First-principles data

formula; space group; system; method; remark; result
Mo3Si3W2; #15; Ge_Si defect (next to 4 Mo, 2 Si and 4 W), site fraction 1/12; GGA-PBEsol; -; density of states within about 0.4 eV of the Fermi energy 0.588 states/eV per atom
ScRu2; P63/mmc; Hf substituting for Sc, 25% Hf; GGA-PBE; -; density of states within about 0.4 eV of the Fermi energy 1.060 states/eV per atom
TaNbN; P31m; neutral Ta vacancy, 27-atom cell; WC; -; density of states within about 0.4 eV of the Fermi energy 0.390 states/eV per atom
Al4C5HfZr; #160; neutral V_Al defect (site 4 of 4), 33-atom simulation cell; GGA-PBE; doubtful; density of states within about 0.4 eV of the Fermi energy 0.289 states/eV per atom
MoN2Ta; #156; -; GGA-PBE; -; density of states within about 0.4 eV of the Fermi energy 0.320 states/eV per atom
IrLaSi3; #107; -; GGA-PBEsol; -; density of states within about 0.4 eV of the Fermi energy 0.319 states/eV per atom
HfTiC2; P3m1; -; r²SCAN; -; density of states within about 0.4 eV of the Fermi energy 0.096 states/eV per atom
manganese diboride; #191; neutral V_Mn defect, 24-atom simulation cell; r2SCAN+rVV10; -; "density of states within about 0.4 eV of the Fermi energy 0.215 states/eV per atom; spin polarisation near the Fermi level 19.06 %; net spin magnetization integrated over the cell 3.918 Bohr magnetons; max. atomic spin moment ms 2.938 Bohr magnetons"
Mg; Cmcm; -; r²SCAN; -; density of states within about 0.4 eV of the Fermi energy 0.374 states/eV per atom
C15 Cu2Mg; -; -; SCAN; -; density of states within about 0.4 eV of the Fermi energy 0.373 states/eV per atom
L12-ordered AgAu3; -; -; GGA-PBE; -; "density of states within about 0.4 eV of the Fermi energy 0.288 states/eV per atom; polarization-averaged intraband plasma energy 8.026 eV; ρ0λ averaged over transport directions 9.678 10⁻¹⁶ Ω m²; mixing energy relative to Au and Ag in the Fm-3m structure -46.33 meV per atom"
CdO; Fm-3m; -; GGA-PBEsol; -; density of states within about 0.4 eV of the Fermi energy 0.282 states/eV per atom